Calculations on Ni6Ag2BiSb (Pmm2) with MACE-MPA-0 (machine-learned potential) yield a V/N of 15.9 Å³/atom.